First-principles data

According to DFT (r2SCAN), orthorhombic TiRuSb (space group Pnma) has a quadrupole coupling size (Ru) of 45.1 MHz, a highest NQR line (Ru) of 12.3 MHz, a field gradient Vzz (Sb) of -2.76 ×10²¹ V/m², a field gradient's asymmetry (Sb) of 0.21, a quadrupole coupling size (Sb) of 36.2 MHz and a highest NQR line (Sb) of 10.8 MHz.

At the DFT (r2SCAN) level, monoclinic Cs2AgF8 (space group C2/m) shows an electron mass (at 12° from the normal to the bc plane) of 2.2 m_e, an electron mass (along b) of 5.2 m_e and an electron mass (at 12° from c) of 13 m_e.

According to DFT (r2SCAN), tetragonal Ca2CoGa4Ge2 (space group I4/mmm) has an absorption of a small sphere in water (400 to 700 nm) of 12 μm²/μm³ and an absorption of a small sphere in water (700 to 1350 nm) of 4.5 μm²/μm³.

At the DFT (r2SCAN) level, VMn2Fe (space group F-43m) (remark: metallic, and in good metals electrons carry most of the heat) shows a bulk over shear modulus of 2.16, a longitudinal sound speed of 4.41 km/s, a transverse sound speed of 2.36 km/s, a mean sound speed of 2.64 km/s, a Debye temperature of 328 K and a minimum lattice thermal conductivity of 0.89 W/(m K).

At the DFT (r2SCAN) level, trigonal AcScZn2Al2 (space group P-3m1) shows a volume of 21.9 Å³ per atom.

According to r2SCAN+rVV10, rhombohedral K8HBr3Cl4 (space group R-3m) has a hole mass (in the ab plane) of 16 m_e.

At the DFT (r2SCAN) level, tetragonal EuAgMo2O8 (space group I-4) shows a field gradient Vzz (Ag) of -3.29 ×10²¹ V/m² and a field gradient's asymmetry (Ag) of 0.00.

According to r2SCAN shifted to the HSE06 gap, 2-MnP4 has a refractive index at 589 nm (at 43° from b) of 4.12, a refractive index at 589 nm (at 15° from c) of 4.33 and a refractive index at 589 nm (at 53° from b) of 4.59.